When the (20-1) surface of TiNb5C5 in C2/m is calculated with r2SCAN meta-GGA, the specific surface energy is 1.93 J/m².